Computed values

Compound; Case; Functional; Remark; Electromechanical coupling kt² [%]
wurtzite GaN with Mg on 16.7% of the cation sites and Hf on 16.7% of the cation sites; (0001) film at 0% biaxial strain, one quasi-random Ga32Mg8Hf8N48 cell; PBEsol; not checked against measurements; 8.5
wurtzite ZnO alloyed with Ca at 50% of the cation sites; zero stress, one Zn24Ca24O48 special quasirandom structure (SQS); r2SCAN+rVV10; not checked against measurements; 31.9
wurtzite Zn0.67Mg0.33O alloyed with Sr at 16.7% of the cation sites; zero stress, one Zn24Mg16Sr8O48 special quasirandom structure (SQS); r2SCAN; not checked against measurements; 13.7
wurtzite GaN with 4.17% Ca and 4.17% Sn on the cation sublattice; zero stress, one Ga44Ca2Sn2N48 special quasirandom structure (SQS); PBEsol; not checked against measurements; 2.0
wurtzite AlN with 8.33% In and 8.33% Gd on the cation sublattice; zero stress, one Al40In4Gd4N48 special quasirandom structure (SQS); r2SCAN; the same calculation in r2SCAN+rVV10 missed its lab check; 6.3